Computed values

Compound & Case & Functional & Remark & Result \\
\hline
amorphous SiO2 with 4.1 OH per nm² & In atom (bonded to 3 O of the surface) of the adsorbed product of the step O-H* + (O)2InMe* → (O)3In* + CH4 (earlier: InMe3 binds at O-H and loses Me as CH4, then the grafted group loses Me as CH4 to another O-H), coverage 0.69 per nm² & PBEsol ΔSCF on r2SCAN+rVV10 geometries & its lab check passed, but had no case like this; one small patch, and a learned potential made the glass; the surface is metastable, as it has a lower form; its calibration, in a metal, may not carry over; the product may have lower forms & In 3d5/2 core-level binding energy (CLBE, from the surface's pre-adsorption vacuum level, aligned to one measured peak) 452.13 eV \\
hydroxylated (0001) surface of α-Al₂O₃ with a bridging OH density of 15.3 nm⁻² & In atom (bonded to 3 C, and to O of the surface) of intact adsorbed InMe3, θ = 0.73 nm⁻² & PBEsol ΔSCF on r2SCAN+rVV10 geometries & its lab check passed, but had no case like this; its calibration, in a metal, may not carry over & In 3d5/2 core-level binding energy (CLBE, from the surface's pre-adsorption vacuum level, aligned to one measured peak) 448.44 eV \\
pristine β-Si₃N₄(0001) & In atom (bonded to 2 C, and to N of the surface) of intact adsorbed InMe3, θ = 0.67 nm⁻² & r2SCAN ΔSCF on r2SCAN+rVV10 geometries & its lab check passed, but had no case like this; the surface is metastable, as it has a lower form; partly dissociated, with a bond stretched by over 18%; its calibration, in a metal, may not carry over; at best metastable, as a reacted form is lower & In 3d5/2 core-level binding energy (CLBE, from the surface's pre-adsorption vacuum level, aligned to one measured peak) 450.91 eV \\
gaseous (bis(trimethylsilyl)amido)diethylindium (InEt2(hmds)) & In atom (bonded to N and 2 C), isolated molecular species & PBEsol ΔSCF on r2SCAN+rVV10 geometries & its lab check passed, but lacked some of these elements; its calibration, in a metal, may not carry over & In 3d5/2 BE (vs. E_vac, one-point calibration to experiment) 450.21 eV \\